rev-vdW-DF2 predicts that the reaction cyclo[C(C)CCCHCHCH]* → CCCHCHCHCC* on Ru(10-15) (remark: this method missed its lab check) has an activation barrier relative to the adsorbed reactant of 0.90 eV.